Computed values

Crystal  System  Theory  Remark  Reaction energy for formation from 0.5 TiO2 (rutile) + 0.5 GeO2 (rutile) [meV per formula unit]
rutile TiO2/GeO2 (100) superlattice  alternating layers 3 and 3 cation planes thick, mechanically free  PBEsol  not checked against measurements  4.8